First-principles data

[r2SCAN] Cu2PuO2(PO4)2 [No. 12]: distance to the next valence band of its spin = 0.01 eV
[r2SCAN] Rb4Ag3F10 [No. 139]: plasma frequency = 2.38 eV, rms Fermi velocity = 3.99 ×10⁵ m/s, resistivity times mean free path = 35.6 ×10⁻¹⁶ Ω m², lowest plasma frequency = 0.05 eV, highest plasma frequency = 2.92 eV, resistivity times mean free path along best axis = 23.7 ×10⁻¹⁶ Ω m²
[r2SCAN] Zr2MnFe [No. 225]: magnetisation = 0.62 T, spin polarisation at Fermi level = -34 %
[r2SCAN] Sc2CuZn2 [No. 12]: states at the Fermi level = 0.71 per eV per atom
[r2SCAN] NbMn2Rh3 [No. 65]: net magnetic moment = 1.63 μB per atom
[HSE06] K2MgRuH6 [No. 164]: calculated least direct gap = 3.62 eV, calculated band gap with spin-orbit coupling = 3.53 eV
[r2SCAN] Ca2Ir3ZnGa4 [No. 115]: width of hyperbolic range = 0.00 eV, mean interband ε2 from 800 to 2500 nm = 51
[r2SCAN] Y4ScS7 [No. 8]: states at the Fermi level = 0.12 per eV per atom